Simulation summary

compound; symmetry; case; method; remark; electronic permittivity with the gap widened to HSE06's; static permittivity with the gap widened to HSE06's
MgB₄ (magnesium tetraboride); Pnma; -; PBEsol, with the gap widened to HSE06's; -; 10.8; 21.6
ordered In₀.₅Al₀.₅Sb; I4̄2d; carriers: electrons; PBEsol, with the gap widened to HSE06's; -; 11.6; 13.3
monoclinic GaInO₃; C2/m; -; PBEsol, with the gap widened to HSE06's; -; 3.7; 10.3
MoSe₂Te₂W; P6̄m2; carriers: holes; PBEsol, with the gap widened to HSE06's; -; 14.6; 15.5
SnGeO3; R-3; carriers: holes; PBEsol, with the gap widened to HSE06's; -; 4.1; 9.3
CaSnTe2; P4/nmm; carriers: holes; PBEsol, with the gap widened to HSE06's; -; 18.9; 229.6
CuBS2; I-42d; carriers: both; PBEsol, with the gap widened to HSE06's; -; 7.3; 8.5
InIrLiTa; F4̄3m; carriers: holes; PBEsol, with the gap widened to HSE06's; -; 17.3; 30.9
Au₃BrKRb₃; R3̄m; carriers: holes; PBEsol, with the gap widened to HSE06's; -; 5.0; 11.2
AlCuMg₂Se₄; I4̄2m; -; PBEsol, with the gap widened to HSE06's; -; 5.1; 7.4
BBe₂CuSe₄; I4̄2m; carriers: electrons; PBEsol, with the gap widened to HSE06's; -; 6.7; 8.2
Al₂C₂Sr; P3̄m1; carriers: electrons; PBEsol, with the gap widened to HSE06's; -; 8.6; 21.1
CdZn3Se4; P63mc; carriers: electrons; PBEsol, with the gap widened to HSE06's; -; 6.2; 9.2
CsNdSb4O12; P-31m; carriers: electrons; PBEsol, with the gap widened to HSE06's; 4f levels left out; 3.0; 9.6
Y3Au3Bi4; I-43d; carriers: holes; PBEsol, with the gap widened to HSE06's; -; 32.3; 40.1
Be₂CuGaS₄; I4̄; carriers: electrons; PBEsol, with the gap widened to HSE06's; -; 5.6; 8.1
1T-PtS2; P-3m1; carriers: holes; PBEsol, with the gap widened to HSE06's; -; 13.8; 14.9
Ge₅S₆; F4̄3m; carriers: both; PBEsol, with the gap widened to HSE06's; -; 5.2; 7.1
PdO₂ (palladium(IV) oxide); P3̄m1; carriers: holes; PBEsol, with the gap widened to HSE06's; -; 8.0; 10.9
MoSeS (molybdenum sulfoselenide); P6₃mc; carriers: holes; PBEsol, with the gap widened to HSE06's; -; 12.4; 12.7
delafossite copper(I) gallium oxide; R3̄m; carriers: electrons; PBEsol, with the gap widened to HSE06's; -; 5.0; 9.6
B₄BaC₄Sr; I422; carriers: electrons; PBEsol, with the gap widened to HSE06's; -; 11.9; 20.7
AlGe₄In₃Li₄; P4̄3m; carriers: holes; PBEsol, with the gap widened to HSE06's; -; 20.7; 26.0
LuBiO3; R-3; carriers: electrons; PBEsol, with the gap widened to HSE06's; -; 4.7; 23.8
Mg₃TeO₆ (magnesium orthotellurate); R3; carriers: electrons; PBEsol, with the gap widened to HSE06's; -; 3.1; 8.9
ordered Ge₀.₇₅Si₀.₂₅O₂; Immm; carriers: electrons; PBEsol, with the gap widened to HSE06's; -; 3.7; 13.5
wurtzite beryllium telluride; P6₃mc; carriers: electrons; PBEsol, with the gap widened to HSE06's; -; 6.8; 7.9
WSeS (tungsten sulfide selenide); P6̄m2; carriers: holes; PBEsol, with the gap widened to HSE06's; -; 11.6; 11.8
OSrTeZn; R3m; carriers: holes; PBEsol, with the gap widened to HSE06's; -; 5.4; 11.1
CaN₂Sn; R3̄m; carriers: electrons; PBEsol, with the gap widened to HSE06's; -; 6.4; 22.2
InLiNbRh; F4̄3m; carriers: holes; PBEsol, with the gap widened to HSE06's; -; 21.9; 36.3
KYTe2; R-3m; carriers: electrons; PBEsol, with the gap widened to HSE06's; -; 6.2; 14.3